Simulation summary

Ti3W2Zn (Cmmm) by WC -> N(E) within ~0.2 eV of EF 0.985 states/eV per atom
Ga₂AlN₂As (P3m1), using the Ga₂AlN₂P cell parameters by OFR2 -> N(E) within ~0.2 eV of EF 0.151 states/eV per atom
AgIn₂Au (I4mm) by optB88-vdW -> N(E) within ~0.2 eV of EF 0.318 states/eV per atom, mean Fermi speed 10.05 10⁵ m/s
tau-MnAl (P4/mmm) by BEEF-vdW -> N(E) within ~0.2 eV of EF 0.548 states/eV per atom, mean Fermi speed 4.618 10⁵ m/s, DOS spin polarization near EF -39.55 %, maximum atom-resolved spin moment 2.400 μ_B [measured: MnAl (τ, P4/mmm): ordered moment 1.94 μB (for Mn)]
Ti₄Si₃Pt (Cmmm), using the Ti₄Si₃Ge cell parameters by HSE06 -> N(E) within ~0.2 eV of EF 0.612 states/eV per atom
InGaSb₂ (P2/m) by mBEEF -> N(E) within ~0.2 eV of EF 0.509 states/eV per atom, mean Fermi speed 8.622 10⁵ m/s
MnIrPtAu (Pmmm) by LDA (remark: not the ground state) -> N(E) within ~0.2 eV of EF 0.967 states/eV per atom, mean Fermi speed 3.265 10⁵ m/s, DOS spin polarization near EF 40.46 %, maximum atom-resolved spin moment 3.323 μ_B
VMoS₄ (Amm2), using the WMoS₄ cell parameters by r2SCAN+rVV10 -> N(E) within ~0.2 eV of EF 0.463 states/eV per atom
Ti₂Cu₃Ga (R3̄m), using the Sc₂Cu₃Ga cell parameters by r2SCAN+D3(BJ)-ATM -> N(E) within ~0.2 eV of EF 0.537 states/eV per atom, DOS spin polarization near EF -8.29 %, maximum atom-resolved spin moment 1.283 μ_B
Ni2AuIn3 (Cmmm) by r2SCAN -> N(E) within ~0.2 eV of EF 0.486 states/eV per atom, free-carrier plasma energy averaged over all directions 5.205 eV, direction-averaged ρλ 12.27 10⁻¹⁶ Ω m²
HfZrNi4B4 (Cmmm), +3.6% shear strain between [001] and [010] by r2SCAN -> N(E) within ~0.2 eV of EF 0.511 states/eV per atom, E_strain 7.110 meV atom⁻¹, τ 6.311 GPa
Ba₃GaO (Pm3̄m) by PBEsol -> N(E) within ~0.2 eV of EF 0.940 states/eV per atom, Voigt–Reuss–Hill shear modulus 17.75 GPa, Young's modulus E in the Hill approximation 45.90 GPa, single-crystal elastic constant C11 62.33 GPa, single-crystal elastic constant C12 24.37 GPa, single-crystal elastic constant C44 16.97 GPa
NbPd₂ (Immm), (100) plane strained biaxially by -3%, remaining dimensions unchanged by HSE06 -> N(E) within ~0.2 eV of EF 0.444 states/eV per atom, mean Fermi speed 6.923 10⁵ m/s, E_strain 47.38 meV atom⁻¹, mean in-plane stress σ∥ (positive = tensile) -17.87 GPa
CaAuAlSi₂ (I4̄m2) by HSE12s -> N(E) within ~0.2 eV of EF 0.183 states/eV per atom
Mo₄W₅ (P3̄m1) by r2SCAN+SOC -> N(E) within ~0.2 eV of EF 0.472 states/eV per atom
CaLaPt4 (Immm) by rMS-RPBEl -> N(E) within ~0.2 eV of EF 0.786 states/eV per atom